Simulation summary

1. amorphous In-Zn-O with In:Zn = 1:2, In atom (bonded to 6 O; 3.31 Å from the defect) at interstitial H (charge -1; as a hydroxyl; nearest metals Zn at 2.2 Å, In at 2.5 Å, Zn at 2.5 Å, Zn at 2.6 Å and Zn at 2.7 Å): r2SCAN (remark: not checked against measurements; a learned potential made the glass; it may ionize in a larger cell; metals trap two of the electrons, and in HSE06 such forms are almost never as stable as charge +1; includes a lasting rearrangement of the glass; without the cell's charged background, about 0.2 eV higher per unit of positive charge; with the core hole its sign may differ) initial-state In 1s binding-energy shift (relative to its element's mean in the defect-free film) 0.14 eV, initial-state In 1s binding-energy shift (relative to the same atom without the defect) -0.06 eV
2. amorphous In-Ga oxide (In:Ga = 3:1), In atom (with a share of the trapped electrons; neighbours O at 2.14, 2.19, 2.22 and 2.32 Å; nearest metal In at 2.96 Å; 2.68 Å from the defect) at interstitial H (charge -1; as a hydroxyl; nearest metals Ga at 2.4 Å, In at 2.6 Å, In at 2.7 Å, In at 2.8 Å and In at 2.9 Å): r2SCAN (remark: not checked against measurements; a learned potential made the glass; metals trap two of the electrons, and in HSE06 such forms are almost never as stable as charge +1; includes a lasting rearrangement of the glass; without the cell's charged background, about 0.2 eV higher per unit of positive charge; with the core hole its sign may differ) initial-state In 1s binding-energy shift (relative to its element's mean in the defect-free film) 0.30 eV, initial-state In 1s binding-energy shift (relative to the same atom without the defect) 0.69 eV
3. amorphous indium gallium zinc oxide with an atomic ratio of In:Ga:Zn = 2:1:2, In atom (neighbours O at 2.10, 2.10, 2.15, 2.27, 2.34 and 2.34 Å; nearest metal Zn at 2.89 Å; 3.76 Å from the defect) at interstitial H (charge +1; as a hydroxyl; nearest metals Zn at 2.5 Å, Ga at 2.5 Å, Zn at 2.5 Å, In at 2.7 Å and In at 2.7 Å): r2SCAN (remark: not checked against measurements; a learned potential made the glass; includes a lasting rearrangement of the glass; without the cell's charged background, about 0.2 eV higher per unit of positive charge; with the core hole its sign may differ) initial-state In 1s binding-energy shift (relative to its element's mean in the defect-free film) -0.10 eV, initial-state In 1s binding-energy shift (relative to the same atom without the defect) 0.45 eV
4. amorphous In-Ga-O with In:Ga = 1:5, In atom (bonded to 6 O; 3.42 Å from the defect) (the lower in shift of 2 such) at interstitial H (charge -1; as H on metal; nearest metals Ga at 1.6 Å, Ga at 2.9 Å, In at 3.4 Å, In at 3.4 Å and Ga at 3.5 Å): r2SCAN (remark: not checked against measurements; a learned potential made the glass; usually not the lowest form at this charge; without the cell's charged background, about 0.2 eV higher per unit of positive charge; with the core hole its sign may differ) initial-state In 1s binding-energy shift (relative to its element's mean in the defect-free film) -0.16 eV, initial-state In 1s binding-energy shift (relative to the same atom without the defect) 0.05 eV
5. amorphous indium gallium zinc oxide with an atomic ratio of In:Ga:Zn = 1:3:2, In atom (bonded to 4 O; 3.80 Å from the defect) at interstitial H (charge -1; as a hydroxyl; nearest metals Ga at 2.3 Å, Zn at 2.5 Å, Zn at 3.0 Å, In at 3.2 Å and Zn at 3.4 Å): r2SCAN (remark: not checked against measurements; a learned potential made the glass; metals trap two of the electrons, and in HSE06 such forms are almost never as stable as charge +1; without the cell's charged background, about 0.2 eV higher per unit of positive charge; with the core hole its sign may differ) initial-state In 1s binding-energy shift (relative to its element's mean in the defect-free film) 0.10 eV, initial-state In 1s binding-energy shift (relative to the same atom without the defect) 0.12 eV
6. amorphous In-Zn-O with In:Zn = 2:1, In atom (bonded to 5 O; to 6 O without the defect; 2.73 Å from the defect) at an O vacancy holding two H (charge +2; as one H on metal and a hydroxyl; the missing O was bonded to 4 In; nearest metals In at 2.1 Å, In at 2.3 Å, In at 2.3 Å, In at 2.7 Å and Zn at 3.7 Å): r2SCAN (remark: not checked against measurements; a learned potential made the glass; without the cell's charged background, about 0.2 eV higher per unit of positive charge; with the core hole its sign may differ) initial-state In 1s binding-energy shift (relative to its element's mean in the defect-free film) 0.05 eV, initial-state In 1s binding-energy shift (relative to the same atom without the defect) 0.03 eV
7. amorphous In-Zn-O with In:Zn = 1:1, In atom (bonded to 5 O; 3.08 Å from the defect) at interstitial H (charge -1; as a hydroxyl; nearest metals Zn at 2.4 Å, Zn at 2.5 Å, Zn at 2.8 Å, Zn at 2.8 Å and Zn at 2.8 Å): r2SCAN (remark: not checked against measurements; a learned potential made the glass; it may ionize in a larger cell; metals trap two of the electrons, and in HSE06 such forms are almost never as stable as charge +1; without the cell's charged background, about 0.2 eV higher per unit of positive charge; with the core hole its sign may differ) initial-state In 1s binding-energy shift (relative to its element's mean in the defect-free film) -0.02 eV, initial-state In 1s binding-energy shift (relative to the same atom without the defect) 0.01 eV
8. amorphous InGaZnO4 (a-InGaZnO4), In atom (bonded to 6 O; 3.98 Å from the defect) at an O vacancy holding one H (charge -1; as H on metal; the missing O was bonded to 1 In, 2 Ga and 1 Zn; nearest metals Zn at 1.9 Å, Ga at 1.9 Å, In at 2.5 Å, Ga at 2.9 Å and Ga at 3.1 Å): r2SCAN (remark: not checked against measurements; a learned potential made the glass; it may ionize in a larger cell; metals trap two of the electrons, and in HSE06 such forms are almost never as stable as charge +1; includes a lasting rearrangement of the glass; without the cell's charged background, about 0.2 eV higher per unit of positive charge; with the core hole its sign may differ) initial-state In 1s binding-energy shift (relative to its element's mean in the defect-free film) 0.74 eV, initial-state In 1s binding-energy shift (relative to the same atom without the defect) 0.00 eV